DFT results

Within DFT (PBEsol), quaternary Heusler CrFeCoGa (space group F-43m) is found to have a formation energy of -0.1 eV per atom. Within r²SCAN+SOC, ordered GeS0.75Se0.25 (space group I4/mmm, #139) is found to have a formation energy of -0.1 eV per atom. intermetallic Cu2Co2PtNi (space group P4/mmm, #123) (-0.5% (001) biaxial strain) was studied in SevenNet-l3i5 (machine-learned potential), where its volume equals 12 Å³ per atom. intermetallic CoPdNi4 (space group Cmmm, #65) (+1.5% (001) biaxial strain) was studied in HISS (remark: doubtful: the cell isn't fully relaxed), where its density of states within about 0.2 eV of the Fermi level equals 0.254 states/eV per atom, its spin polarisation near the Fermi level equals -21.31 %, its largest spin moment on one atom equals 2.078 μB, its energy relative to the unstrained cell equals 20.95 meV/atom and its mean in-plane stress, positive in tension equals 1.965 GPa. intermetallic NbRuCo2 (space group P4/mmm, #123) (lattice parameters set to VRuCo2 values) was studied in BEEF-vdW, where its density of states within about 0.2 eV of the Fermi level equals 0.944 states/eV per atom, its mean Fermi velocity equals 3.564 10⁵ m/s and its largest spin moment on one atom equals 0.000 μB. Within rMS-RPBEl, Ag2GeSiS4 (space group Fmm2) is found to have a formation energy of -0.2 eV per atom. CaAgCu (space group P4/nmm) (on the lattice of CaMgCu) was studied in r2SCAN meta-GGA, where its density of states within about 0.2 eV of the Fermi level equals 0.421 states/eV per atom, its Drude plasma energy (mean over directions) equals 4.330 eV, its Drude plasma energy (in the basal plane) equals 4.946 eV, its Drude plasma energy (along c) equals 2.707 eV, its resistivity times mean free path, ρλ (mean over directions) equals 19.50 10⁻¹⁶ Ω m² and its resistivity times mean free path, ρλ (in the basal plane) equals 15.35 10⁻¹⁶ Ω m². Within r2SCAN meta-GGA, intermetallic InZn (space group Fd-3m, #227) is found to have a calculated band gap of 0.0 eV. Within DFT-LDA, LaRuAsO (space group P4/nmm) is found to have a volume of 17 Å³ per atom. intermetallic LaCu2In3 (space group P6/mmm, #191) was studied in DFT (PBEsol), where its density of states within about 0.2 eV of the Fermi level equals 0.380 states/eV per atom, its shear modulus (Hill average) equals 42.86 GPa, its Young's modulus (Hill average) equals 109.3 GPa, its elastic constant C11 equals 128.2 GPa, its elastic constant C12 equals 55.21 GPa and its elastic constant C13 equals 54.27 GPa. Within vdW-DF, CaN6 (space group P21/m) is found to have a calculated band gap of 3.2 eV. intermetallic TaFe2Rh (space group I4/mmm, #139) was studied in HSEsol (remark: doubtful: it relaxed to a cell whose proportions differ from the given one's by over 8%), where its net magnetic moment equals 1.3 μB per atom. Within r2SCAN meta-GGA, potassium magnesium arsenide (KMg4As3) (space group R-3m, #166) is found to have a volume of 25 Å³ per atom. Within AM05, Zr4CN3 (space group I4/mmm) is found to have a volume of 12 Å³ per atom. Within r2SCAN meta-GGA, lanthanum scandium carbide (LaScC) (space group Pmmn, #59) is found to have a lattice constant a of 3.562 Å, a lattice constant b of 4.623 Å, a lattice constant c of 8.504 Å, a density of 4.646 g/cm³ and a mean distance to the nearest neighbour of 2.395 Å. Within EAM (force field), intermetallic Ta6NiPt3 (space group Amm2, #38) (+1.5% (100) biaxial strain, out-of-plane dimension fixed) is found to have an energy relative to the unstrained cell of 8.867 meV/atom and a mean in-plane stress, positive in tension of 5.495 GPa.